First-principles data

compound; theory; remark; high-frequency dielectric constant; static dielectric constant
amorphous Al26.1Si10.9Sc6.5O28.3N28.3; r2SCAN+rVV10; a learned potential made the glass; 3.80; 11.1